Crystal  Symmetry  System  Method  Remark  Result
quartz (silicon(IV) oxide)  P3_221, no. 154  complex formed by a fluorine-on-oxygen substitution and an arsenic-on-silicon substitution, charge -1, spin 1/2, about C1 symmetry, nucleus: Si with 4 O at 1.60 to 1.63 Å, 3.0 Å from the atom with the most spin  hybrid DFT (HSE06)  this charge is never the stable one  spin density integrated over the atom's Voronoi cell 0.002 electrons; s-projected spin magnetization within the atom's PAW sphere 0.001 electrons; p-orbital spin population in the atom's PAW sphere 0.001 electrons
zinc-blende SiGe  -  copper-on-silicon substitution, an ordered alloy, charge -2, spin 1/2, about Cs symmetry, nucleus: Ge with 1 Cu at 2.36 Å and 3 Si at 2.38 to 2.41 Å, with the most spin  hybrid DFT (HSE06)  -  spin density integrated over the atom's Voronoi cell 0.206 electrons; s-projected spin magnetization within the atom's PAW sphere 0.029 electrons; p-orbital spin population in the atom's PAW sphere 0.106 electrons
4H-carborundum  -  iron-on-silicon substitution, 4H polytype, charge +2, spin 1, on the hexagonal site of Si, about C3v symmetry, nucleus: Si with 4 C at 1.87 to 1.92 Å, 3.11 Å from the atom with the most spin, mean of 9 alike  r2SCAN on HSE06 geometries  may be spin-contaminated  spin density integrated over the atom's Voronoi cell 0.013 electrons
Si (elemental silicon)  -  complex formed by substitutional zinc and substitutional germanium, charge +1, spin 3/2, about C3v symmetry, nucleus: Si with 4 Si at 2.36 Å, 5.95 Å from the atom with the most spin, mean of 6 alike  PBEsol on HSE06 geometries  the ground state is unsure; probably depends on the cell's size; sensitive to the k-mesh  spin density integrated over the atom's Voronoi cell 0.029 electrons
monoclinic hafnium(IV) oxide  -  carbon interstitial, charge +1, spin 1/2, about C1 symmetry, nucleus: Hf with 7 O at 2.04 to 2.32 Å, 3.35 Å from the atom with the most spin  r2SCAN on HSE06 geometries  -  spin density integrated over the atom's Voronoi cell 0.011 electrons
zinc-blende InP  F-43m  interstitial P, charge 0, spin 1/2, about Cs symmetry, nucleus: In with 4 P at 2.45 to 2.60 Å, 2.45 Å from the atom with the most spin  r2SCAN on HSE06 geometries  -  spin density integrated over the atom's Voronoi cell 0.005 electrons
β-trisilicon tetranitride  -  zirconium-on-silicon substitution, charge -1, spin 1/2, about Cs symmetry, nucleus: Si with 4 N at 1.73 to 1.74 Å, 4.59 Å from the atom with the most spin  r2SCAN on HSE06 geometries  -  spin density integrated over the atom's Voronoi cell 0.017 electrons
HfZrO4  Pc  interstitial H next to interstitial O, polar orthorhombic phase, Hf and Zr in alternate (001) planes, charge 0, spin 1/2, about C1 symmetry, nucleus: Hf with 8 O at 2.10 to 2.64 Å, 2.13 Å from the atom with the most spin  r2SCAN on HSE06 geometries  this charge is never the stable one  spin density integrated over the atom's Voronoi cell -0.002 electrons
GaAs (gallium monoarsenide)  -  nitrogen interstitial, charge 0, spin 1/2, about C2v symmetry, nucleus: Ga with 4 As at 2.41 to 2.44 Å, 2.41 Å from the atom with the most spin, mean of 2 alike  PBEsol on HSE06 geometries  -  spin density integrated over the atom's Voronoi cell 0.009 electrons
sinoite (disilicon dinitride oxide)  -  complex formed by the silicon vacancy and the oxygen vacancy, charge 0, spin 1, about C1 symmetry, nucleus: Si with 1 O at 1.63 Å and 3 N at 1.69 to 1.74 Å, 1.69 Å from the atom with the most spin, the lower in isotropic coupling's size of 2 such  hybrid DFT (HSE06)  the ground state is unsure  spin density integrated over the atom's Voronoi cell 0.009 electrons; s-projected spin magnetization within the atom's PAW sphere -0.003 electrons; p-orbital spin population in the atom's PAW sphere -0.004 electrons; d-projected spin magnetization within the atom's PAW sphere 0.011 electrons
α-aluminum(III) oxide  R-3c, no. 167  aluminum vacancy, charge +2, spin 3/2, about C1 symmetry, nucleus: O with 4 Al at 1.88 to 2.04 Å, 5.12 Å from the atom with the most spin  r2SCAN on HSE06 geometries  a lower, rearranged state exists; the state is in doubt  spin density integrated over the atom's Voronoi cell 0.196 electrons
zinc-blende boron nitride  -  nitrogen vacancy, charge 0, spin 1/2, about D2d symmetry, nucleus: B with 3 N at 1.53 to 1.60 Å, with the most spin, mean of 4 alike  r2SCAN on HSE06 geometries  -  spin density integrated over the atom's Voronoi cell 0.193 electrons